{"compound": "NaSr2LaSe4", "space_group": "P2/m", "system": "-0.5% biaxial strain in the (001) plane", "method": "MS1", "calculated minimum direct band gap [eV]": 1.962}
{"compound": "Au2Al", "space_group": "C2/m", "measured": "Au2Al (γ): formation enthalpy = -104.7 kJ/mol", "method": "HSE06", "E_form [eV/atom]": -0.29}
{"compound": "Ir4 Mg1 Y1", "space_group": "F-43m", "method": "PET-MAD-S 1.6 (machine-learned potential)", "E_form [eV/atom]": -0.62}
{"compound": "HfVW2", "space_group": "F-43m", "method": "PBEsol", "Debye temperature from elastic constants [K]": 289.6}
{"compound": "Nb1 O4 Ti1", "space_group": "I-4m2", "system": "-2% uniaxial strain along [001]", "method": "PBEsol", "atomic volume [A^3/atom]": 12.0}
{"compound": "Mo2 Ta1 Zr1", "space_group": "Fm-3m", "method": "PET-OMAD-S (machine-learned potential)", "VRH shear modulus G [GPa]": 29.11, "Young's modulus (Voigt–Reuss–Hill average) [GPa]": 82.68, "elastic stiffness c11 [GPa]": 239.7, "elastic stiffness c12 [GPa]": 139.6, "elastic stiffness c44 [GPa]": 19.92, "Poisson's ratio (Voigt–Reuss–Hill average)": 0.420}
{"compound": "Ag1 La1 Li2 P2", "space_group": "P-3m1", "method": "MGGAC", "directionally averaged hole effective mass (harmonic mean) [m0]": 0.486}
{"compound": "Ag2Sn3", "space_group": "P-3m1", "system": "on the lattice of Ag2In3", "method": "PBEsol", "remark": "without LO-TO splitting", "top zone-centre optical mode [cm^-1]": 153}